Relaxed structures from a DFT study of Nb on Pd's site at the 1/2⟨110⟩ edge dislocation in Pd (Fm-3m)

They can include metastable forms and reference structures, such as a clean host or a free molecule. Learned potentials proposed many of the starting structures, and made any amorphous part.

The defect in the dipole's cell (NbPd743), relaxed in PBEsol with the first 508 atoms held:
744
Lattice="42.7653 0 0 0.0709 26.8455 2.3746 0 0 9.4982" pbc="T T T"
Pd 17.099 1.223 0.717
Pd 42.672 1.163 0.729
Pd 2.759 1.301 0.702
Pd 5.615 1.403 0.681
Pd 8.49 1.445 0.675
Pd 11.375 1.429 0.677
Pd 14.242 1.353 0.69
Pd 28.56 7.422 0.691
Pd 31.296 7.415 0.692
Pd 34.032 7.45 0.688
Pd 25.825 7.469 0.686
Pd 36.768 7.527 0.678
Pd 23.094 7.56 0.677
Pd 17.703 7.836 0.699
Pd 2.09 7.926 0.721
Pd 39.826 1.018 0.753
Pd 15.075 7.994 0.783
Pd 4.701 8.055 0.832
Pd 12.482 8.064 0.921
Pd 9.889 8.043 1.013
Pd 7.291 8.064 0.969
Pd 1.243 3.424 1.444
Pd 15.761 3.484 1.424
Pd 4.111 3.552 1.403
Pd 7.01 3.616 1.367
Pd 9.948 3.619 1.358
Pd 12.875 3.589 1.381
Pd 38.33 3.146 1.502
Pd 18.623 3.336 1.463
Pd 41.16 3.28 1.475
Pd 27.237 9.691 1.487
Pd 29.941 9.666 1.484
Pd 32.646 9.678 1.485
Pd 35.349 9.732 1.488
Pd 24.538 9.759 1.493
Pd 38.043 9.832 1.492
Pd 21.853 9.876 1.502
Pd 19.187 10.027 1.525
Pd 40.721 9.968 1.505
Pd 0.616 10.122 1.538
Pd 16.535 10.191 1.566
Pd 3.267 10.27 1.586
Pd 5.924 10.349 1.65
Pd 13.882 10.313 1.624
Pd 37.923 16.639 1.573
Pd 40.577 16.795 1.613
Pd 0.483 16.94 1.633
Pd 19.348 16.853 1.617
Pd 16.674 16.993 1.633
Pd 3.171 17.056 1.639
Pd 5.872 17.128 1.643
Pd 11.281 17.143 1.644
Pd 13.982 17.092 1.639
Pd 8.577 17.154 1.645
Pd 11.226 10.348 1.686
Pd 8.577 10.352 1.699
Pd 8.475 5.786 1.98
Pd 11.438 5.781 2
Pd 14.426 5.729 2.107
Pd 5.493 5.775 2.059
Pd 39.642 5.413 2.242
Pd 20.17 5.457 2.229
Pd 42.453 5.544 2.21
Pd 17.334 5.599 2.187
Pd 2.546 5.68 2.16
Pd 36.852 5.298 2.267
Pd 28.608 11.935 2.284
Pd 31.292 11.929 2.282
Pd 25.925 11.978 2.299
Pd 33.977 11.957 2.293
Pd 36.66 12.037 2.307
Pd 23.247 12.076 2.317
Pd 20.579 12.222 2.337
Pd 39.332 12.167 2.324
Pd 41.996 12.32 2.348
Pd 4.317 26.004 2.342
Pd 12.827 26.043 2.337
Pd 7.152 26.075 2.332
Pd 9.99 26.089 2.332
Pd 17.918 12.384 2.362
Pd 1.894 12.47 2.375
Pd 15.253 12.525 2.39
Pd 4.564 12.58 2.404
Pd 7.238 12.622 2.434
Pd 9.909 12.623 2.443
Pd 12.581 12.602 2.422
Pd 39.099 18.989 2.442
Pd 4.473 19.346 2.444
Pd 15.414 19.299 2.449
Pd 7.209 19.397 2.438
Pd 9.945 19.406 2.438
Pd 12.681 19.374 2.441
Pd 41.402 25.748 2.385
Pd 1.48 25.888 2.362
Pd 15.665 25.943 2.352
Pd 41.786 19.131 2.461
Pd 18.136 19.185 2.457
Pd 1.74 19.254 2.455
Pd 9.933 1.444 3.05
Pd 21.734 7.62 3.048
Pd 38.132 7.58 3.047
Pd 40.849 7.706 3.042
Pd 38.405 0.949 3.139
Pd 18.526 1.148 3.105
Pd 41.248 1.09 3.115
Pd 1.333 1.235 3.09
Pd 15.671 1.293 3.078
Pd 4.186 1.359 3.065
Pd 7.05 1.432 3.051
Pd 12.811 1.399 3.056
Pd 27.192 7.44 3.064
Pd 29.928 7.414 3.066
Pd 32.664 7.428 3.065
Pd 24.458 7.51 3.056
Pd 35.4 7.484 3.058
Pd 0.767 7.849 3.065
Pd 19.036 7.759 3.056
Pd 16.382 7.917 3.107
Pd 3.401 8 3.143
Pd 35.302 14.25 3.103
Pd 37.971 14.367 3.131
Pd 13.777 8.047 3.224
Pd 40.634 14.519 3.158
Pd 19.286 14.579 3.166
Pd 0.533 14.671 3.181
Pd 16.62 14.729 3.186
Pd 3.207 14.797 3.197
Pd 13.942 14.833 3.203
Pd 5.89 14.87 3.212
Pd 8.575 14.893 3.223
Pd 11.259 14.882 3.219
Pd 3.027 21.535 3.233
Pd 16.91 21.475 3.249
Pd 5.805 21.612 3.218
Pd 8.577 21.646 3.212
Pd 11.348 21.633 3.215
Pd 14.124 21.575 3.226
Pd 5.997 8.076 3.279
Pd 40.196 21.293 3.289
Pd 0.238 21.423 3.258
Pd 8.589 8.047 3.383
Pd 11.187 8.053 3.356
Pd 8.476 3.621 3.733
Pd 11.417 3.611 3.74
Pd 17.194 3.412 3.819
Pd 42.581 3.352 3.835
Pd 2.674 3.493 3.799
Pd 14.322 3.546 3.776
Pd 5.555 3.595 3.758
Pd 39.743 3.211 3.863
Pd 25.887 9.719 3.865
Pd 28.589 9.673 3.86
Pd 31.293 9.667 3.858
Pd 33.998 9.699 3.861
Pd 23.193 9.812 3.871
Pd 36.698 9.776 3.864
Pd 20.518 9.949 3.886
Pd 39.384 9.897 3.871
Pd 42.053 10.044 3.894
Pd 17.86 10.109 3.918
Pd 1.941 10.2 3.935
Pd 4.595 10.321 3.991
Pd 12.553 10.34 4.032
Pd 15.209 10.262 3.968
Pd 39.249 16.718 3.97
Pd 18.014 16.927 4.001
Pd 41.91 16.87 4
Pd 1.825 17.003 4.012
Pd 15.33 17.049 4.011
Pd 4.52 17.098 4.015
Pd 7.224 17.146 4.019
Pd 12.632 17.124 4.016
Pd 9.929 17.153 4.02
Pd 41.49 23.557 4.024
Pd 1.553 23.69 3.998
Pd 15.594 23.741 3.99
Pd 4.367 23.796 3.978
Pd 12.782 23.831 3.973
Pd 7.174 23.86 3.968
Pd 9.977 23.872 3.967
Pd 9.901 10.349 4.076
Pd 7.252 10.355 4.055
Pd 6.989 5.788 4.382
Pd 9.954 5.783 4.352
Pd 12.933 5.767 4.423
Pd 4.006 5.738 4.491
Pd 15.892 5.67 4.529
Pd 21.572 5.391 4.62
Pd 38.245 5.352 4.63
Pd 18.758 5.527 4.585
Pd 41.043 5.477 4.601
Pd 1.108 5.613 4.563
Pd 35.461 5.252 4.652
Pd 29.95 11.928 4.655
Pd 32.635 11.937 4.661
Pd 24.585 12.019 4.683
Pd 27.267 11.95 4.665
Pd 35.319 11.989 4.675
Pd 21.912 12.145 4.7
Pd 37.998 12.097 4.69
Pd 40.665 12.242 4.71
Pd 19.249 12.303 4.723
Pd 0.562 12.397 4.736
Pd 42.824 25.82 4.747
Pd 17.086 25.878 4.738
Pd 2.899 25.951 4.726
Pd 5.735 26.046 4.71
Pd 14.246 25.999 4.718
Pd 8.571 26.089 4.706
Pd 11.409 26.073 4.708
Pd 3.228 12.533 4.763
Pd 16.587 12.46 4.75
Pd 5.901 12.609 4.794
Pd 8.574 12.625 4.817
Pd 11.244 12.617 4.81
Pd 13.917 12.572 4.78
Pd 40.437 19.062 4.831
Pd 0.378 19.195 4.834
Pd 16.778 19.246 4.829
Pd 3.105 19.305 4.824
Pd 14.048 19.342 4.819
Pd 5.841 19.377 4.815
Pd 8.577 19.406 4.812
Pd 11.313 19.395 4.813
Pd 39.978 25.675 4.771
Pd 5.615 1.403 5.43
Pd 8.49 1.445 5.424
Pd 11.375 1.429 5.426
Pd 14.242 1.353 5.44
Pd 28.56 7.422 5.44
Pd 31.296 7.415 5.441
Pd 34.032 7.45 5.437
Pd 25.825 7.469 5.435
Pd 36.768 7.527 5.427
Pd 23.094 7.56 5.426
Pd 39.493 7.641 5.417
Pd 20.381 7.686 5.423
Pd 17.703 7.836 5.448
Pd 42.196 7.776 5.423
Pd 39.826 1.018 5.502
Pd 17.099 1.223 5.466
Pd 42.672 1.163 5.478
Pd 2.759 1.301 5.452
Pd 2.09 7.926 5.47
Pd 15.075 7.994 5.532
Pd 36.638 14.301 5.492
Pd 39.303 14.441 5.519
Pd 20.617 14.498 5.528
Pd 41.965 14.597 5.545
Pd 4.701 8.055 5.581
Pd 1.869 14.739 5.564
Pd 17.954 14.658 5.551
Pd 4.548 14.841 5.579
Pd 15.282 14.788 5.569
Pd 7.233 14.886 5.593
Pd 9.917 14.891 5.597
Pd 12.601 14.864 5.586
Pd 41.603 21.359 5.647
Pd 1.634 21.482 5.619
Pd 15.515 21.529 5.611
Pd 4.417 21.579 5.599
Pd 7.191 21.635 5.588
Pd 9.963 21.645 5.587
Pd 12.735 21.609 5.594
Pd 7.291 8.064 5.718
Pd 12.482 8.064 5.67
Pd 9.889 8.043 5.763
Pd 7.01 3.616 6.116
Pd 9.948 3.619 6.107
Pd 12.875 3.589 6.13
Pd 18.623 3.336 6.212
Pd 41.16 3.28 6.225
Pd 1.243 3.424 6.193
Pd 15.761 3.484 6.173
Pd 4.111 3.552 6.153
Pd 27.237 9.691 6.236
Pd 29.941 9.666 6.233
Pd 32.646 9.678 6.234
Pd 35.349 9.732 6.237
Pd 24.538 9.759 6.242
Pd 38.043 9.832 6.241
Pd 38.33 3.146 6.251
Pd 21.853 9.876 6.251
Pd 19.187 10.027 6.274
Pd 40.721 9.968 6.254
Pd 0.616 10.122 6.287
Pd 16.535 10.191 6.316
Pd 3.267 10.27 6.336
Pd 37.923 16.639 6.322
Pd 5.771 23.834 6.346
Pd 8.575 23.873 6.341
Pd 11.379 23.858 6.343
Pd 5.924 10.349 6.399
Pd 11.226 10.348 6.435
Pd 13.882 10.313 6.373
Pd 8.577 10.352 6.448
Pd 40.577 16.795 6.362
Pd 0.483 16.94 6.382
Pd 19.348 16.853 6.366
Pd 16.674 16.993 6.382
Pd 3.171 17.056 6.388
Pd 5.872 17.128 6.392
Pd 11.281 17.143 6.393
Pd 13.982 17.092 6.388
Pd 8.577 17.154 6.395
Pd 40.069 23.486 6.413
Pd 0.141 23.626 6.385
Pd 2.961 23.748 6.362
Pd 17.005 23.681 6.376
Pd 14.187 23.792 6.355
Pd 8.475 5.786 6.729
Pd 11.438 5.781 6.749
Pd 5.493 5.775 6.808
Pd 17.334 5.599 6.937
Pd 2.546 5.68 6.909
Pd 14.426 5.729 6.856
Pd 36.852 5.298 7.016
Pd 39.642 5.413 6.991
Pd 20.17 5.457 6.978
Pd 42.453 5.544 6.959
Pd 28.608 11.935 7.033
Pd 31.292 11.929 7.031
Pd 25.925 11.978 7.048
Pd 33.977 11.957 7.042
Pd 36.66 12.037 7.057
Pd 23.247 12.076 7.066
Pd 20.579 12.222 7.086
Pd 39.332 12.167 7.073
Pd 41.996 12.32 7.097
Pd 17.918 12.384 7.111
Pd 1.894 12.47 7.124
Pd 15.253 12.525 7.139
Pd 41.402 25.748 7.134
Pd 1.48 25.888 7.111
Pd 15.665 25.943 7.102
Pd 4.317 26.004 7.091
Pd 12.827 26.043 7.086
Pd 7.152 26.075 7.082
Pd 9.99 26.089 7.081
Pd 4.564 12.58 7.153
Pd 7.238 12.622 7.183
Pd 9.909 12.623 7.192
Pd 12.581 12.602 7.171
Pd 39.099 18.989 7.191
Pd 41.786 19.131 7.21
Pd 18.136 19.185 7.206
Pd 1.74 19.254 7.204
Pd 4.473 19.346 7.193
Pd 15.414 19.299 7.198
Pd 7.209 19.397 7.187
Pd 9.945 19.406 7.187
Pd 12.681 19.374 7.19
Pd 1.333 1.235 7.839
Pd 15.671 1.293 7.827
Pd 4.186 1.359 7.814
Pd 7.05 1.432 7.799
Pd 9.933 1.444 7.799
Pd 12.811 1.399 7.805
Pd 27.192 7.44 7.813
Pd 29.928 7.414 7.815
Pd 32.664 7.428 7.814
Pd 24.458 7.51 7.805
Pd 35.4 7.484 7.807
Pd 21.734 7.62 7.797
Pd 38.132 7.58 7.796
Pd 40.849 7.706 7.791
Pd 0.767 7.849 7.814
Pd 19.036 7.759 7.804
Pd 38.405 0.949 7.887
Pd 18.526 1.148 7.854
Pd 41.248 1.09 7.864
Pd 16.382 7.917 7.856
Pd 3.401 8 7.892
Pd 35.302 14.25 7.852
Pd 37.971 14.367 7.88
Pd 40.634 14.519 7.907
Pd 19.286 14.579 7.915
Pd 0.533 14.671 7.93
Pd 16.62 14.729 7.935
Pd 3.207 14.797 7.946
Pd 13.777 8.047 7.973
Pd 5.997 8.076 8.028
Pd 13.942 14.833 7.953
Pd 5.89 14.87 7.961
Pd 8.575 14.893 7.972
Pd 11.259 14.883 7.968
Pd 40.196 21.293 8.038
Pd 0.238 21.423 8.007
Pd 3.027 21.535 7.982
Pd 16.91 21.475 7.998
Pd 5.805 21.612 7.967
Pd 8.577 21.646 7.961
Pd 11.348 21.633 7.964
Pd 14.124 21.575 7.975
Pd 8.589 8.047 8.132
Pd 11.187 8.053 8.105
Pd 2.674 3.493 8.548
Pd 14.322 3.546 8.525
Pd 5.555 3.595 8.507
Pd 8.476 3.621 8.482
Pd 11.417 3.611 8.489
Pd 39.743 3.211 8.612
Pd 17.194 3.412 8.568
Pd 42.581 3.352 8.584
Pd 25.887 9.719 8.614
Pd 28.589 9.673 8.609
Pd 31.293 9.667 8.607
Pd 33.998 9.699 8.61
Pd 23.193 9.812 8.62
Pd 36.698 9.776 8.613
Pd 20.518 9.949 8.635
Pd 39.384 9.897 8.62
Pd 42.053 10.044 8.642
Pd 17.86 10.109 8.667
Pd 1.941 10.2 8.684
Pd 4.595 10.321 8.74
Pd 15.209 10.262 8.717
Pd 39.249 16.718 8.719
Pd 18.014 16.927 8.75
Pd 41.91 16.87 8.749
Pd 1.553 23.69 8.748
Pd 15.594 23.741 8.739
Pd 4.367 23.796 8.727
Pd 12.782 23.831 8.722
Pd 7.174 23.86 8.717
Pd 9.977 23.872 8.716
Pd 9.901 10.349 8.825
Pd 12.553 10.34 8.781
Pd 7.252 10.355 8.804
Pd 1.825 17.003 8.761
Pd 15.33 17.049 8.76
Pd 4.52 17.098 8.764
Pd 7.224 17.146 8.768
Pd 12.632 17.124 8.765
Pd 9.929 17.153 8.769
Pd 41.49 23.557 8.773
Pd 6.989 5.788 9.131
Pd 9.954 5.783 9.101
Pd 4.006 5.738 9.24
Pd 12.933 5.767 9.172
Pd 18.758 5.527 9.334
Pd 1.108 5.613 9.312
Pd 15.892 5.67 9.278
Pd 35.461 5.252 9.401
Pd 21.572 5.391 9.368
Pd 38.245 5.352 9.379
Pd 41.043 5.477 9.35
Pd 29.95 11.928 9.404
Pd 32.635 11.937 9.41
Pd 24.585 12.02 9.431
Pd 27.267 11.95 9.414
Pd 35.319 11.989 9.424
Pd 21.912 12.145 9.449
Pd 37.998 12.097 9.438
Pd 40.665 12.242 9.459
Pd 19.249 12.303 9.472
Pd 0.562 12.397 9.485
Pd 3.228 12.533 9.512
Pd 16.587 12.46 9.499
Pd 5.901 12.609 9.543
Pd 13.917 12.572 9.529
Pd 39.978 25.675 9.52
Pd 42.824 25.82 9.496
Pd 17.086 25.878 9.487
Pd 2.899 25.951 9.474
Pd 5.735 26.046 9.459
Pd 14.246 25.999 9.467
Pd 8.571 26.089 9.455
Pd 11.409 26.073 9.457
Pd 8.574 12.625 9.566
Pd 11.244 12.617 9.559
Pd 40.437 19.062 9.58
Pd 0.378 19.195 9.583
Pd 16.778 19.246 9.578
Pd 3.105 19.305 9.573
Pd 14.048 19.342 9.568
Pd 5.841 19.377 9.564
Pd 8.577 19.406 9.561
Pd 11.313 19.395 9.562
Pd 39.493 7.641 10.166
Pd 20.381 7.686 10.172
Pd 42.196 7.776 10.172
Pd 36.638 14.301 10.241
Pd 39.303 14.441 10.268
Pd 20.617 14.498 10.277
Pd 41.965 14.597 10.294
Pd 1.869 14.739 10.313
Pd 17.954 14.658 10.3
Pd 4.548 14.841 10.328
Pd 15.282 14.788 10.318
Pd 7.233 14.886 10.342
Pd 9.917 14.891 10.346
Pd 12.601 14.864 10.335
Pd 4.417 21.579 10.348
Pd 7.191 21.635 10.337
Pd 9.963 21.645 10.336
Pd 12.735 21.609 10.343
Pd 41.603 21.359 10.396
Pd 1.634 21.482 10.368
Pd 15.515 21.529 10.36
Pd 0.141 23.626 11.134
Pd 2.961 23.748 11.111
Pd 17.005 23.681 11.125
Pd 5.771 23.834 11.095
Pd 14.187 23.792 11.104
Pd 8.575 23.873 11.09
Pd 11.379 23.858 11.092
Pd 40.069 23.486 11.162
Pd 19.953 1.071 0.745
Pd 31.316 0.74 0.803
Pd 25.636 0.817 0.794
Pd 28.476 0.75 0.808
Pd 34.147 0.783 0.792
Pd 22.801 0.926 0.769
Pd 36.985 0.883 0.776
Pd 27.096 2.987 1.533
Pd 29.907 2.952 1.538
Pd 32.713 2.973 1.539
Pd 35.516 3.035 1.524
Pd 24.282 3.074 1.521
Pd 21.462 3.189 1.494
Pd 24.655 16.544 1.53
Pd 27.312 16.47 1.466
Pd 35.271 16.51 1.517
Pd 22.005 16.692 1.581
Pd 28.673 18.751 2.138
Pd 31.272 18.764 2.123
Pd 33.862 18.748 2.235
Pd 25.753 5.239 2.28
Pd 28.529 5.186 2.288
Pd 31.301 5.179 2.292
Pd 34.075 5.217 2.285
Pd 22.968 5.333 2.26
Pd 26.083 18.762 2.263
Pd 36.46 18.838 2.369
Pd 23.48 18.885 2.386
Pd 20.831 19.044 2.446
Pd 27.11 25.395 2.449
Pd 32.822 25.393 2.449
Pd 24.23 25.51 2.429
Pd 35.698 25.474 2.435
Pd 38.554 25.603 2.409
Pd 21.363 25.653 2.402
Pd 18.509 25.806 2.376
Pd 29.919 25.357 2.451
Pd 21.379 0.995 3.131
Pd 27.285 14.21 3.079
Pd 29.958 14.194 3.06
Pd 32.629 14.2 3.072
Pd 24.612 14.28 3.11
Pd 21.947 14.417 3.139
Pd 29.898 0.736 3.179
Pd 27.054 0.775 3.176
Pd 32.731 0.753 3.172
Pd 35.564 0.826 3.159
Pd 24.22 0.865 3.156
Pd 22.555 21.204 3.321
Pd 37.344 21.157 3.336
Pd 19.713 21.347 3.28
Pd 25.482 21.076 3.407
Pd 34.407 21.053 3.427
Pd 28.467 21.036 3.494
Pd 31.412 21.031 3.509
Pd 28.638 16.466 3.815
Pd 31.288 16.463 3.806
Pd 25.693 3.021 3.902
Pd 28.502 2.965 3.906
Pd 31.307 2.952 3.913
Pd 34.112 2.995 3.907
Pd 22.876 3.125 3.883
Pd 36.921 3.085 3.889
Pd 20.046 3.26 3.854
Pd 25.981 16.491 3.873
Pd 33.942 16.476 3.859
Pd 23.329 16.611 3.932
Pd 36.598 16.566 3.921
Pd 20.678 16.774 3.976
Pd 21.266 23.465 4.045
Pd 18.42 23.614 4.016
Pd 27.047 23.225 4.101
Pd 29.915 23.203 4.118
Pd 32.872 23.206 4.121
Pd 24.137 23.319 4.077
Pd 35.774 23.281 4.093
Pd 38.643 23.414 4.055
Pd 29.971 18.773 4.487
Pd 32.568 18.751 4.542
Pd 24.363 5.28 4.646
Pd 27.372 18.746 4.569
Pd 27.142 5.206 4.66
Pd 29.915 5.176 4.666
Pd 32.687 5.191 4.665
Pd 24.783 18.809 4.706
Pd 35.158 18.776 4.682
Pd 37.772 18.913 4.788
Pd 22.162 18.965 4.799
Pd 19.489 19.117 4.83
Pd 31.389 25.376 4.828
Pd 34.262 25.424 4.816
Pd 25.653 25.455 4.818
Pd 37.125 25.534 4.797
Pd 22.796 25.577 4.787
Pd 19.937 25.729 4.763
Pd 28.514 25.398 4.851
Pd 28.622 14.197 5.441
Pd 31.293 14.193 5.437
Pd 28.476 0.747 5.546
Pd 25.639 0.81 5.542
Pd 34.148 0.783 5.542
Pd 22.8 0.926 5.52
Pd 36.984 0.883 5.524
Pd 19.953 1.071 5.493
Pd 25.948 14.236 5.47
Pd 33.966 14.217 5.461
Pd 23.278 14.343 5.5
Pd 31.313 0.734 5.55
Pd 18.31 21.413 5.638
Pd 24.001 21.134 5.728
Pd 38.776 21.225 5.684
Pd 21.13 21.277 5.674
Pd 26.965 21.05 5.83
Pd 35.884 21.096 5.751
Pd 29.95 21.04 5.892
Pd 32.91 21.033 5.852
Pd 21.464 3.189 6.243
Pd 27.311 16.469 6.215
Pd 29.964 16.466 6.175
Pd 32.614 16.466 6.202
Pd 29.904 2.948 6.286
Pd 27.1 2.982 6.281
Pd 32.708 2.966 6.285
Pd 35.515 3.035 6.273
Pd 24.288 3.067 6.268
Pd 24.654 16.543 6.28
Pd 35.271 16.51 6.266
Pd 22.004 16.692 6.331
Pd 37.209 23.343 6.448
Pd 22.698 23.391 6.439
Pd 19.843 23.541 6.404
Pd 28.477 23.205 6.515
Pd 31.427 23.201 6.517
Pd 34.329 23.234 6.489
Pd 25.56 23.263 6.483
Pd 28.673 18.754 6.883
Pd 31.272 18.77 6.871
Pd 25.754 5.236 7.029
Pd 28.529 5.183 7.039
Pd 31.3 5.176 7.041
Pd 34.073 5.216 7.034
Pd 22.97 5.332 7.008
Pd 33.863 18.749 6.986
Pd 26.083 18.766 7.012
Pd 36.461 18.837 7.118
Pd 23.48 18.885 7.136
Pd 18.511 25.805 7.124
Pd 20.832 19.044 7.195
Pd 27.077 25.409 7.213
Pd 29.956 25.37 7.217
Pd 32.836 25.395 7.202
Pd 24.217 25.513 7.181
Pd 35.696 25.473 7.184
Pd 38.552 25.602 7.158
Pd 21.364 25.653 7.151
Pd 27.284 14.209 7.828
Pd 29.959 14.192 7.809
Pd 32.629 14.201 7.821
Pd 29.893 0.73 7.927
Pd 27.058 0.769 7.923
Pd 32.731 0.753 7.922
Pd 35.567 0.828 7.91
Pd 24.221 0.865 7.906
Pd 21.377 0.997 7.882
Pd 24.612 14.282 7.86
Pd 21.947 14.418 7.889
Pd 19.716 21.347 8.029
Pd 22.561 21.208 8.076
Pd 37.34 21.157 8.086
Pd 28.457 21.02 8.231
Pd 25.471 21.083 8.151
Pd 34.397 21.056 8.183
Pd 31.425 21.035 8.26
Pd 22.877 3.125 8.631
Pd 36.921 3.086 8.637
Pd 20.045 3.261 8.603
Pd 25.983 16.497 8.622
Pd 28.639 16.457 8.562
Pd 31.288 16.465 8.555
Pd 33.942 16.478 8.608
Pd 25.694 3.02 8.651
Pd 28.502 2.957 8.661
Pd 31.307 2.951 8.662
Pd 34.111 2.995 8.655
Pd 23.329 16.613 8.682
Pd 36.598 16.566 8.671
Pd 20.678 16.774 8.725
Pd 24.137 23.324 8.847
Pd 35.773 23.283 8.845
Pd 38.643 23.413 8.803
Pd 21.267 23.468 8.797
Pd 18.42 23.614 8.763
Pd 27.047 23.214 8.906
Pd 29.919 23.189 8.923
Pd 32.874 23.212 8.892
Pd 29.971 18.766 9.231
Pd 27.377 18.746 9.316
Pd 32.568 18.756 9.293
Pd 27.142 5.205 9.409
Pd 29.915 5.175 9.415
Pd 32.687 5.192 9.413
Pd 24.363 5.281 9.394
Pd 35.159 18.778 9.431
Pd 24.785 18.815 9.455
Pd 37.773 18.913 9.538
Pd 22.163 18.967 9.548
Pd 37.127 25.534 9.546
Pd 22.791 25.581 9.543
Pd 19.935 25.73 9.513
Pd 19.489 19.117 9.579
Pd 28.513 25.37 9.603
Pd 31.392 25.378 9.581
Pd 34.268 25.429 9.572
Pd 25.65 25.455 9.569
Pd 25.948 14.237 10.218
Pd 28.622 14.196 10.19
Pd 31.293 14.193 10.185
Pd 33.966 14.218 10.21
Pd 23.278 14.344 10.249
Pd 38.779 21.224 10.432
Pd 21.127 21.277 10.423
Pd 18.307 21.412 10.386
Pd 24.008 21.14 10.487
Pd 35.89 21.097 10.499
Pd 29.921 21.041 10.638
Pd 32.905 21.039 10.613
Pd 26.989 21.051 10.586
Pd 29.964 16.464 10.925
Pd 32.613 16.465 10.95
Pd 34.332 23.236 11.239
Pd 25.611 23.26 11.235
Pd 37.215 23.344 11.197
Pd 22.695 23.393 11.189
Pd 19.836 23.541 11.153
Nb 28.471 23.166 11.264
Pd 31.379 23.199 11.267
